Task: estimate the LDA, by the generalised Bloch theorem result for MnAl4 in #87.
Answer: energy lowering from the most stable collinear to a spiral spin structure, calculated with generalised Bloch boundary conditions 0.0 meV per magnetic atom